DFT results

At the ωB97M-V//r2SCAN+rVV10 level, the reaction Ti* + 4 F* + 3 Sn(acac)2(g) → Ti vacancy + TiF(acac)3(g) + 3 SnF(acac)(g) at a top Ti atom (originally bonded to 4 O and 2 F) on fluorinated anatase TiO2(101), with 10.3 F per nm² (1.16 nm² cell) (remark: r2SCAN+rVV10 missed its lab check on which materials etch) shows an overall ΔE per removed atom of 3.82 eV.

At the r2SCAN+rVV10 level, the reaction Ca* + 2 F* + 2 Hacac(g) → Ca vacancy + Ca(acac)2(g) + 2 HF(g) at a top Ca atom (originally bonded to 7 F) on CaF₂(111) facet (lateral cell area of 1.52 nm²) (remark: this method missed its lab check on which materials etch) shows an overall ΔE per removed atom of 5.39 eV.

According to r2SCAN+rVV10, the reaction Zn* + 2 HCl(g) + 2 NH3(g) → Zn vacancy holding 2 H + ZnCl2(NH3)2(g) at a top Zn atom (originally bonded to 3 O) on pristine wurtzite ZnO(101̄0) (lateral cell area of 1.34 nm²) (remark: not checked against measurements) has an overall ΔE per removed atom of -2.99 eV.

According to rev-vdW-DF2//r2SCAN+rVV10, the reaction La* + 3 F* + 2 NH3(g) → La vacancy + LaF3(NH3)2(g) at a top La atom (originally bonded to 9 F) on LaF₃(0001) facet (lateral cell area of 1.33 nm²) (remark: not checked against measurements) has an overall ΔE per removed atom of 3.66 eV.

According to rev-vdW-DF2//r2SCAN+rVV10, the etch reaction 1/2 Al2O3(s) + 3 HCOOH(g) → Al(HCOO)3(g) + 1.5 H2O(g) of bulk Al2O3 [R-3c] (remark: only r2SCAN+rVV10 has a lab check's verdict) has an overall ΔE per removed atom of 0.68 eV.

At the rev-vdW-DF2//r2SCAN+rVV10 level, the reaction In* + 3 HCl(g) + en(g) → In vacancy holding 3 H + InCl3(en)(g) (en = ethylenediamine) at a top In atom (originally bonded to 5 O) on bare bixbyite In2O3(111) (1.78 nm² cell) (remark: not checked against measurements; the last uptake includes an O atom's return to its site) shows an overall ΔE per removed atom of -2.95 eV.

At the RPBE//r2SCAN+rVV10 level, the reaction Al* + 3 F* + 2 H2(g) → Al vacancy + AlH2F(g) + 2 HF(g) at a top Al atom (originally bonded to 5 F) on amorphous-state AlF₃ (lateral cell area of 1.39 nm²) (remark: r2SCAN+rVV10 missed its lab check on which materials etch; one site of one small amorphous model) shows an overall ΔE per removed atom of 5.52 eV.

According to HSE06-D3(BJ)//r2SCAN+rVV10, the reaction Zr* + 4 F* + 2 CH3OH(g) → Zr vacancy + ZrF2(OCH3)2(g) + 2 HF(g) at a top Zr atom (originally bonded to 6 F) on beta-ZrF₄ (100) (lateral cell area of 1.54 nm²) (remark: r2SCAN+rVV10 missed its lab check on which materials etch) has an overall ΔE per removed atom of 3.83 eV.

According to HSE06-D3(BJ)//r2SCAN+rVV10, the reaction Fe* + 2 Cl* + 2 PMe3(g) → Fe vacancy + FeCl2(PMe3)2(g) at a top Fe atom (originally bonded to 5 Cl) on FeCl₂(101̄4) facet (lateral cell area of 1.50 nm²) (remark: not checked against measurements; includes a rearrangement of the surface; the vacancy's form may be peculiar to r2SCAN+rVV10) has an overall ΔE per removed atom of 0.92 eV.

At the RPBE//r2SCAN+rVV10 level, the reaction Li* + F* + HCOOH(g) → Li vacancy + Li(HCOO)(g) + HF(g) at a top Li atom (originally bonded to 5 F) on LiF(100) facet (lateral cell area of 1.18 nm²) (remark: r2SCAN+rVV10 missed its lab check on which materials etch) shows an overall ΔE per removed atom of 2.89 eV.

At the r2SCAN+rVV10 level, the reaction Mg* + 2 Cl* + 2 HI(g) → Mg vacancy + MgI2(g) + 2 HCl(g) at a top Mg atom (originally bonded to 5 Cl) on MgCl2(10-14) (1.56 nm² cell) (remark: this method missed its lab check on which materials etch) shows an overall ΔE per removed atom of 3.24 eV.

According to ωB97M-V//r2SCAN+rVV10, the reaction Y* + 3 F* + HCl(g) → Y vacancy + YF2Cl(g) + HF(g) at a top Y atom (originally bonded to 8 F) on YF₃(010) facet (lateral cell area of 1.66 nm²) (remark: r2SCAN+rVV10 missed its lab check on which materials etch) has an overall ΔE per removed atom of 6.65 eV.

At the ωB97M-V//r2SCAN+rVV10 level, the reaction La* + 3 Cl* + 2 CH4(g) → La vacancy + LaCl(CH3)2(g) + 2 HCl(g) at a top La atom (originally bonded to 8 Cl) on LaCl3(10-10) (1.96 nm² cell) (remark: r2SCAN+rVV10 missed its lab check on which materials etch) shows an overall ΔE per removed atom of 10.97 eV.

According to r2SCAN+rVV10, the reaction Hf* + 4 F* + 2 HCOOH(g) → Hf vacancy + HfF2(HCOO)2(g) + 2 HF(g) at a top Hf atom (originally bonded to 5 F and 1 O) on non-crystalline HfO₂ with 6.7 F atoms per square nanometre (lateral cell area of 1.19 nm²) (remark: this method missed its lab check on which materials etch; one patch of a glass that a learned potential made; the surface is metastable, as it has a lower form) has an overall ΔE per removed atom of 4.60 eV.

According to HSE06-D3(BJ)//r2SCAN+rVV10, the reaction Zr* + 4 F* + SiCl4(g) → Zr vacancy + ZrF3Cl(g) + SiFCl3(g) at a top Zr atom (originally bonded to 6 F) on β-ZrF4(100) (1.54 nm² cell) (remark: r2SCAN+rVV10 missed its lab check on which materials etch) has an overall ΔE per removed atom of 2.81 eV.

At the rev-vdW-DF2//r2SCAN+rVV10 level, the reaction Zn* + 2 F* + 2 H(Me2amd)(g) → Zn vacancy + Zn(Me2amd)2(g) + 2 HF(g) (Me2amd = N,N'-dimethylacetamidinate) at a top Zn atom (originally bonded to 5 F) on ZnF₂(110) facet (lateral cell area of 1.65 nm²) (remark: r2SCAN+rVV10 missed its lab check on which materials etch) shows an overall ΔE per removed atom of 3.15 eV.

According to RPBE//r2SCAN+rVV10, the reaction Ni* + 2 Cl* + 2 H2O(g) → Ni vacancy + Ni(OH)2(g) + 2 HCl(g) at a top Ni atom (originally bonded to 5 Cl) on NiCl₂(101̄4) facet (lateral cell area of 1.44 nm²) (remark: r2SCAN+rVV10 missed its lab check on which materials etch) has an overall ΔE per removed atom of 2.94 eV.

At the r2SCAN+rVV10 level, the etch reaction CoCl2(s) + NMe3(g) → CoCl2(NMe3)(g) of CoCl₂(s) [R-3m] shows an overall ΔE per removed atom of 0.87 eV.

According to RPBE//r2SCAN+rVV10, the reaction Ru* + 2 CO(g) → Ru(CO)2(g) at the added Ru atom (originally bonded to 3 Ru) on Ru(0001) with an adatom (lateral cell area of 1.57 nm²) (remark: not checked against measurements; its electronic state is in doubt) has an overall ΔE per removed atom of 0.19 eV.

According to HSE06-D3(BJ)//r2SCAN+rVV10, the reaction Hf* + 4 F* + SiBr4(g) → Hf vacancy + HfF3Br(g) + SiFBr3(g) at a top Hf atom (originally bonded to 6 F) on amorphous-state HfOF₂ (lateral cell area of 1.39 nm²) (remark: r2SCAN+rVV10 missed its lab check on which materials etch; one site of one small amorphous model) has an overall ΔE per removed atom of 2.25 eV.

At the r2SCAN+rVV10 level, the reaction Zr* + 4 F* + 4 SiCl4(g) → Zr vacancy + ZrCl4(g) + 4 SiFCl3(g) at a top Zr atom (originally bonded to already come out onto the surface, 6.4 Å from its site, and has 6 F) on m-ZrO₂(1̄11) fluorinated to 18.0 F per nm² (rebuilt surface structure, A_cell = 1.33 nm²) (remark: this method missed its lab check on which materials etch; the surface has many rebuilt forms, and lower ones may exist; the surface is metastable, as it has a lower form) shows an overall ΔE per removed atom of 1.14 eV.

According to rev-vdW-DF2//r2SCAN+rVV10, the reaction In* + 3 F* + 2 H2(g) → In vacancy + InH2F(g) + 2 HF(g) at a top In atom (originally bonded to 6 F) on InF₃(011̄2) facet (lateral cell area of 1.17 nm²) (remark: r2SCAN+rVV10 missed its lab check on which materials etch) has an overall ΔE per removed atom of 4.80 eV.

At the RPBE//r2SCAN+rVV10 level, the etch reaction 1/2 La2O3(s) + 3 Hhfac(g) → La(hfac)3(g) + 1.5 H2O(g) of La₂O₃(s) [P-3m1] (remark: only r2SCAN+rVV10 has a lab check's verdict) shows an overall ΔE per removed atom of -1.42 eV.

According to rev-vdW-DF2//r2SCAN+rVV10, the reaction Mg* + 2 F* + CH3OH(g) → Mg vacancy + MgF(OCH3)(g) + HF(g) at a top Mg atom (originally bonded to 5 F) on MgF₂(110) facet (lateral cell area of 1.58 nm²) (remark: r2SCAN+rVV10 missed its lab check on which materials etch) has an overall ΔE per removed atom of 6.09 eV.